1. tetragonal HfSiO4 [I41/amd], Au substitutional on Hf (AuHf): DD-RSH-CAM shortest Au–O separation, defect charge +3 1.89 Å, Au off-site displacement, q = +3 0.47 Å, shortest Au–O separation, defect charge +2 1.99 Å, Au off-site displacement, q = +2 0.47 Å, shortest Au–O separation, defect charge 0 1.99 Å, Au off-site displacement, q = 0 0.37 Å